{"formula": "LiZn2GaO4", "sg": "I-42m, #121", "xc": "DFT-PBEsol", "stiffness matrix element C13 [GPa]": 106.3, "stiffness matrix element C33 [GPa]": 151.6, "stiffness matrix element C44 [GPa]": 71.63, "Poisson's ratio from the Hill-averaged bulk and shear moduli": 0.338, "aggregate compressional wave velocity VP [km s⁻¹]": 5.903, "isotropic aggregate VS [km s⁻¹]": 2.923}
{"formula": "RuNi2Ag", "sg": "R-3m, #166", "xc": "DFT-PBEsol", "stiffness matrix element C13 [GPa]": 120.1, "stiffness matrix element C33 [GPa]": 340.6, "stiffness matrix element C44 [GPa]": 66.87, "Poisson's ratio from the Hill-averaged bulk and shear moduli": 0.314, "aggregate compressional wave velocity VP [km s⁻¹]": 5.535, "isotropic aggregate VS [km s⁻¹]": 2.882}
{"formula": "ordered Sc0.5In0.5N", "sg": "I41/amd, #141", "xc": "DFT-PBEsol", "stiffness matrix element C13 [GPa]": 139.3, "stiffness matrix element C33 [GPa]": 325.1, "stiffness matrix element C44 [GPa]": 137.7, "Poisson's ratio from the Hill-averaged bulk and shear moduli": 0.254, "aggregate compressional wave velocity VP [km s⁻¹]": 7.266, "isotropic aggregate VS [km s⁻¹]": 4.171}
{"formula": "KLuO2", "sg": "P63/mmc, #194", "xc": "DFT-PBEsol", "stiffness matrix element C13 [GPa]": 35.61, "stiffness matrix element C33 [GPa]": 167.4, "stiffness matrix element C44 [GPa]": 35.51, "Poisson's ratio from the Hill-averaged bulk and shear moduli": 0.248, "aggregate compressional wave velocity VP [km s⁻¹]": 4.984, "isotropic aggregate VS [km s⁻¹]": 2.884}
{"formula": "RbZnAs", "sg": "P63/mmc, #194", "xc": "vdW-DF-cx", "stiffness matrix element C13 [GPa]": 5.81, "stiffness matrix element C33 [GPa]": 36.41, "stiffness matrix element C44 [GPa]": 11.74, "Poisson's ratio from the Hill-averaged bulk and shear moduli": 0.222, "aggregate compressional wave velocity VP [km s⁻¹]": 3.536, "isotropic aggregate VS [km s⁻¹]": 2.113}
{"formula": "TiRh2Pd", "sg": "P4/mmm", "xc": "DFT-HSE06", "stiffness matrix element C13 [GPa]": 183.2, "stiffness matrix element C33 [GPa]": 365.9, "stiffness matrix element C44 [GPa]": 162.3, "Poisson's ratio from the Hill-averaged bulk and shear moduli": 0.272, "aggregate compressional wave velocity VP [km s⁻¹]": 6.241, "isotropic aggregate VS [km s⁻¹]": 3.493}
{"formula": "Na2MgSiSe4", "sg": "I-42m, #121", "xc": "PBEsol+D4", "stiffness matrix element C13 [GPa]": 16.40, "stiffness matrix element C33 [GPa]": 94.88, "stiffness matrix element C44 [GPa]": 11.50, "Poisson's ratio from the Hill-averaged bulk and shear moduli": 0.307, "aggregate compressional wave velocity VP [km s⁻¹]": 3.658, "isotropic aggregate VS [km s⁻¹]": 1.929}
{"formula": "Rb4TlF5", "sg": "I4, #79", "xc": "DFT-PBEsol", "stiffness matrix element C13 [GPa]": 15.39, "stiffness matrix element C33 [GPa]": 51.24, "stiffness matrix element C44 [GPa]": 10.07, "Poisson's ratio from the Hill-averaged bulk and shear moduli": 0.297, "aggregate compressional wave velocity VP [km s⁻¹]": 3.106, "isotropic aggregate VS [km s⁻¹]": 1.670}
{"formula": "LaAuCuGa", "sg": "R3m, #160", "xc": "DFT-PBEsol", "stiffness matrix element C13 [GPa]": 70.36, "stiffness matrix element C33 [GPa]": 96.59, "stiffness matrix element C44 [GPa]": 25.06, "orientationally averaged unscreened plasma frequency [eV]": 4.372, "intraband plasma frequency ωp (E ∥ ab) [eV]": 4.967, "free-carrier plasma energy in the c direction [eV]": 2.829}
{"formula": "RuNiGe2", "sg": "P4/mmm", "xc": "DFT-PBEsol", "stiffness matrix element C13 [GPa]": 157.0, "stiffness matrix element C33 [GPa]": 265.3, "stiffness matrix element C44 [GPa]": 39.34, "orientationally averaged unscreened plasma frequency [eV]": 5.335, "intraband plasma frequency ωp (E ∥ ab) [eV]": 5.693, "free-carrier plasma energy in the c direction [eV]": 4.538}
{"formula": "CsLiSe", "sg": "P4/nmm", "xc": "DFT-PBEsol", "stiffness matrix element C13 [GPa]": 13.91, "stiffness matrix element C33 [GPa]": 28.35, "stiffness matrix element C44 [GPa]": 10.70, "Poisson's ratio from the Hill-averaged bulk and shear moduli": 0.240, "aggregate compressional wave velocity VP [km s⁻¹]": 2.958, "isotropic aggregate VS [km s⁻¹]": 1.730}
{"formula": "CsKRb2Mg4Bi4", "sg": "I4mm", "xc": "DFT-HSE06", "stiffness matrix element C13 [GPa]": 10.22, "stiffness matrix element C33 [GPa]": 23.01, "stiffness matrix element C44 [GPa]": 8.50, "Poisson's ratio from the Hill-averaged bulk and shear moduli": 0.230, "aggregate compressional wave velocity VP [km s⁻¹]": 2.650, "isotropic aggregate VS [km s⁻¹]": 1.570}
{"formula": "Y2ScInN4", "sg": "I4/mmm, #139", "xc": "DFT-PBEsol", "stiffness matrix element C13 [GPa]": 103.5, "stiffness matrix element C33 [GPa]": 314.6, "stiffness matrix element C44 [GPa]": 125.7, "Poisson's ratio from the Hill-averaged bulk and shear moduli": 0.224, "aggregate compressional wave velocity VP [km s⁻¹]": 7.340, "isotropic aggregate VS [km s⁻¹]": 4.378}
{"formula": "RbNaSc2S4", "sg": "P-6m2, #187", "xc": "DFT-PBEsol", "stiffness matrix element C13 [GPa]": 27.35, "stiffness matrix element C33 [GPa]": 99.57, "stiffness matrix element C44 [GPa]": 24.54, "Poisson's ratio from the Hill-averaged bulk and shear moduli": 0.256, "aggregate compressional wave velocity VP [km s⁻¹]": 5.501, "isotropic aggregate VS [km s⁻¹]": 3.149}
{"formula": "BaCuZnSn", "sg": "R3m, #160", "xc": "DFT-PBEsol", "stiffness matrix element C13 [GPa]": 31.72, "stiffness matrix element C33 [GPa]": 48.19, "stiffness matrix element C44 [GPa]": 18.44, "Poisson's ratio from the Hill-averaged bulk and shear moduli": 0.332, "aggregate compressional wave velocity VP [km s⁻¹]": 3.317, "isotropic aggregate VS [km s⁻¹]": 1.665}
{"formula": "LaNiZnGe", "sg": "R3m", "xc": "DFT-PBEsol", "stiffness matrix element C13 [GPa]": 58.33, "stiffness matrix element C33 [GPa]": 105.3, "stiffness matrix element C44 [GPa]": 29.52, "orientationally averaged unscreened plasma frequency [eV]": 4.065, "intraband plasma frequency ωp (E ∥ ab) [eV]": 4.343, "free-carrier plasma energy in the c direction [eV]": 3.443}
{"formula": "VPd2Au", "sg": "P4/mmm", "xc": "DFT-PBEsol", "stiffness matrix element C13 [GPa]": 161.7, "stiffness matrix element C33 [GPa]": 263.5, "stiffness matrix element C44 [GPa]": 78.12, "Poisson's ratio from the Hill-averaged bulk and shear moduli": 0.353, "aggregate compressional wave velocity VP [km s⁻¹]": 4.684, "isotropic aggregate VS [km s⁻¹]": 2.229}
{"formula": "SrPbTeO6", "sg": "P312, #149", "xc": "DFT-PBEsol", "stiffness matrix element C13 [GPa]": 48.41, "stiffness matrix element C33 [GPa]": 88.51, "stiffness matrix element C44 [GPa]": 36.38, "Poisson's ratio from the Hill-averaged bulk and shear moduli": 0.304, "aggregate compressional wave velocity VP [km s⁻¹]": 4.672, "isotropic aggregate VS [km s⁻¹]": 2.479}
{"formula": "CaMoS4", "sg": "I41/a, #88", "xc": "DFT-PBEsol", "stiffness matrix element C13 [GPa]": 33.17, "stiffness matrix element C33 [GPa]": 50.53, "stiffness matrix element C44 [GPa]": 11.59, "Poisson's ratio from the Hill-averaged bulk and shear moduli": 0.366, "aggregate compressional wave velocity VP [km s⁻¹]": 4.332, "isotropic aggregate VS [km s⁻¹]": 1.989}
{"formula": "GeBi4STe6", "sg": "P-3m1, #164", "xc": "rVV10", "stiffness matrix element C13 [GPa]": 24.39, "stiffness matrix element C33 [GPa]": 44.84, "stiffness matrix element C44 [GPa]": 25.45, "Poisson's ratio from the Hill-averaged bulk and shear moduli": 0.252}
{"formula": "AuAlSnS4", "sg": "I-4, #82", "xc": "DFT-PBEsol", "stiffness matrix element C13 [GPa]": 32.60, "stiffness matrix element C33 [GPa]": 56.87, "stiffness matrix element C44 [GPa]": 16.96, "Poisson's ratio from the Hill-averaged bulk and shear moduli": 0.323, "aggregate compressional wave velocity VP [km s⁻¹]": 3.409, "isotropic aggregate VS [km s⁻¹]": 1.744}
{"formula": "Tl3PS3", "sg": "R3m, #160", "xc": "DFT-PBEsol", "stiffness matrix element C13 [GPa]": 21.18, "stiffness matrix element C33 [GPa]": 40.40, "stiffness matrix element C44 [GPa]": 3.84, "Poisson's ratio from the Hill-averaged bulk and shear moduli": 0.445, "aggregate compressional wave velocity VP [km s⁻¹]": 2.076}
{"formula": "BaSb2B2O7", "sg": "R32, #155", "xc": "DFT-PBEsol", "stiffness matrix element C13 [GPa]": 48.48, "stiffness matrix element C33 [GPa]": 97.97, "stiffness matrix element C44 [GPa]": 17.37, "Poisson's ratio from the Hill-averaged bulk and shear moduli": 0.360, "aggregate compressional wave velocity VP [km s⁻¹]": 4.708, "isotropic aggregate VS [km s⁻¹]": 2.204}
{"formula": "Cr2Tl", "sg": "I4/mmm, #139", "xc": "DFT-r2SCAN", "stiffness matrix element C13 [GPa]": 129.9, "stiffness matrix element C33 [GPa]": 190.3, "stiffness matrix element C44 [GPa]": 86.32, "Poisson's ratio from the Hill-averaged bulk and shear moduli": 0.296, "aggregate compressional wave velocity VP [km s⁻¹]": 4.840, "isotropic aggregate VS [km s⁻¹]": 2.607}